uranium dibismuthide (001) surface (space group P4/nmm), 8.8-Å-thick slab / HSE06 (remark: not the ground state) / total magnetic moment per atom: 0.86 μ_B/atom
Cd2K2F2Br3Cl (space group Pm) / HSE06 / ρ: 3.498 g/cm^3 / average nearest-neighbor distance ⟨dNN⟩: 2.480 Å / a: 7.606 Å / lattice parameter b: 4.115 Å / c lattice constant: 9.871 Å / conventional unit-cell parameter β: 108.8 degrees
NbIr3AlSi (space group I4/mmm) / r²SCAN / volume: 14.0 Å³/atom
Sn2F3Cl (space group P2_13), neutral chlorine self-interstitial (Cl_i), 24-atom simulation cell / rMS-RPBEl / net spin magnetic moment per cell: 1 Bohr magnetons / maximum local spin moment: 0.380 Bohr magnetons
InPd14Mg (space group P4/mmm) / HISS / density of states N(E) averaged over approximately EF ± 0.4 eV: 0.681 states/eV per atom
Cs2MoOBr5 (space group I4mm), (100) surface, 7.5 Å film / HISS / maximum local spin moment: 0.505 Bohr magnetons
tribarium silicate (space group I4/mcm), rhenium incorporated on the silicon sublattice (ReSi), substituted fraction x = 1/4 / MACE-MPA-0 (machine-learned potential) / substitution energy E_sub: 6.35 eV
Cu2LaP2 (100) surface (space group I4/mmm), 5.8-Å-thick slab / LDA / work function φ: 4.31 eV
L12 Rh3Ti (111) surface, 6.6-Å-thick slab / PBEsol / work function φ: 4.98 eV
FeVTi2 (110) surface (space group P4/mmm), 4.1-Å-thick slab / r²SCAN / density of states N(E) averaged over approximately EF ± 0.2 eV: 1.181 states/eV per atom
Cu2Ni2Ru (10-11) surface (space group R-3m), 8.8-Å-thick slab / HSE06 / calculated band gap Eg: 0.00 eV
Ta5HfN6 (space group P-3m1), neutral hafnium monovacancy (VHf), 48-atom supercell, referenced to the pure elements / r²SCAN / E_f: 1.97 eV
VMgI4 (space group P2/m), freestanding sheet, number of layers: 2 / rVV10 / cleaving energy: 0.29 J m⁻²
Ba2MgAu6Al (space group R-3m) / PBEsol / elastic stiffness c33: 79.19 GPa / elastic stiffness c44: 8.87 GPa / Poisson's ratio from the Hill-averaged bulk and shear moduli: 0.383 / aggregate compressional wave velocity VP: 2.876 km/s / polycrystalline transverse sound velocity: 1.252 km/s / Debye temperature (elastic): 144.9 K
Au2Ba (110) surface (space group I4_1/amd), 9.4-Å-thick slab / N12 (remark: doubtful: it includes the strain energy of another functional's geometry) / specific surface energy: 0.41 J m⁻²
PtIrLa3 (space group C2/m) / HSE06 / calculated band gap Eg: 0.00 eV
Co3NiPt4Se16 (space group P1) / PBEsol (remark: doubtful: it includes the strain energy of another functional's geometry) / energy of mixing ΔE_mix (reference states: CoPtSe4 and NiPtSe4, both in space group P1): -4.292 meV per atom
Al2SeS2 (space group Cc) / HSE06 / direction-averaged hole mass mh (harmonic mean): 1.125 m0 / energy of mixing ΔE_mix (reference states: Al2S3 and Al2Se3, both in space group Imm2): 4.636 meV per atom
chalcopyrite-type CuPN2, platinum incorporated on the phosphorus sublattice (PtP), substituted fraction x = 1/8 / LC-ωPBE / calculated energy gap between occupied and unoccupied states: 4.935 eV / net spin magnetic moment per cell: 1 Bohr magnetons / maximum local spin moment: 0.253 Bohr magnetons
AlB2-type hafnium diboride, copper incorporated on the hafnium sublattice (CuHf), substituted fraction x = 1/8 / r²SCAN / substitution energy E_sub: 5.12 eV
TiRu6Al5 (space group C2/m) / PBEsol / density of states N(E) averaged over approximately EF ± 0.4 eV: 0.747 states/eV per atom
CuGeAsS (11-20) surface (space group R3m), 3.8-Å-thick slab / LDA / calculated min. direct gap: 1.127 eV
W2BaO6 (space group C2/m), potassium incorporated on the barium sublattice (KBa), substituted fraction x = 1/4 / r2SCAN-L (remark: doubtful: it includes the strain energy of another functional's geometry) / substitution energy E_sub: 3.22 eV
BiAg2SbSe4 (space group Imma), iodine incorporated on the selenium sublattice (ISe) (next to 3 Ag, 1 Bi and 2 Sb), substituted fraction x = 1/16 / r²SCAN / a: 8.285 Å / lattice parameter b: 8.281 Å / c lattice constant: 11.65 Å / avg. dopant–NN distance (6 neighbors): 3.085 Å / ΔV_atom/V_atom: 2.286 %
IrRu5Ti8 (space group P1) / PBEsol / volume: 14.4 Å³/atom
B6C (space group R-3m), substitutional zinc impurity at the boron site (next to 1 C), substitution level 1/48 / r2SCAN+SOC / density of states N(E) averaged over approximately EF ± 0.4 eV: 0.119 states/eV per atom
Mo6C2AsP (space group Amm2) / HISS (remark: doubtful: the cell and its end members may not have kept one structure) / energy of mixing ΔE_mix (reference states: Mo3CAs and Mo3CP, both in space group Cmcm): 10.68 meV per atom
Cr4V3 (space group R-3), tantalum incorporated on the vanadium sublattice (Ta_V), substituted fraction x = 1/12 / HSE06 / density of states N(E) averaged over approximately EF ± 0.4 eV: 0.635 states/eV per atom
AuPdPt4 (space group P4/mmm), neutral platinum-on-palladium antisite defect (PtPd), 24-atom simulation cell / BEEF-vdW / density of states N(E) averaged over approximately EF ± 0.4 eV: 1.387 states/eV per atom
HgAu2SiSSe3 (space group Cm) / PBEsol / a: 8.561 Å / lattice parameter b: 8.033 Å / c lattice constant: 6.890 Å / ρ: 7.862 g/cm^3 / average nearest-neighbor distance ⟨dNN⟩: 2.325 Å / conventional unit-cell parameter β: 127.4 degrees
Hf3N (space group R-3c), (11-20) surface, 11.0 Å film / WC (remark: doubtful: it includes the strain energy of another functional's geometry) / specific surface energy: 2.73 J m⁻²
CrMgF6 (11-20) surface (space group P312), 9.6-Å-thick slab / PBEsol / work function φ: 8.18 eV